Compound	Symmetry	System	Theory	Remark	Result
tetragonal Pb4MgS5	I4	-	PET-OMAD-S (machine-learned potential)	-	bulk modulus 50 GPa
MgZn2Se3	I-4m2	-	SevenNet-l3i5 (machine-learned potential)	-	shear modulus (Hill average) 17.64 GPa; Young's modulus (Hill average) 47.43 GPa; elastic constant C11 80.05 GPa; elastic constant C12 26.63 GPa; elastic constant C13 43.97 GPa; elastic constant C33 68.25 GPa
rhombohedral SnPbSi4CGe5	R3	-	MACE-MPA-0 (machine-learned potential)	-	volume 22.0 Å³ per atom
Cd5Zn2Se3Te4	Imm2	-	DFT-PBEsol	-	formation energy -0.30 eV per atom
LiO	P63/mmc	started as wurtzite	DFT (LDA)	doubtful	mean Fermi velocity 1.875 10⁵ m/s
pyrochlore lanthanum zirconate	-	(111) biaxial strain, ε = +2.4%	DFT-PBEsol	-	mean electron effective mass 0.97 electron masses
Li2SrNb2O7	I4/mmm	+1% biaxial strain in the (001) plane, other dimensions held	DFT-r2SCAN	-	energy relative to the unstrained cell 2.821 meV/atom; mean in-plane stress, positive in tension 4.223 GPa
trigonal CrW3C2N2	P3m1	-	r²SCAN+rVV10	-	calculated band gap 0.00 eV
tetragonal Sn2Cd2SeTe3	I4/mmm	-	DFT-HSE06	-	calculated band gap 0.00 eV
rhombohedral Ag3TeS3F	R3m	-	sX-LDA	-	volume 23.4 Å³ per atom
monoclinic Na3CrH6	C2/m	(001) biaxial strain, ε = -1%	DFT-r2SCAN	-	volume 11.0 Å³ per atom
Ru6In5Sn	Cmmm	-2% biaxial strain in the (001) plane	DFT-r2SCAN	-	density of states within about 0.4 eV of the Fermi level 0.876 states/eV per atom; energy relative to the unstrained cell 11.13 meV/atom; mean in-plane stress, positive in tension -5.443 GPa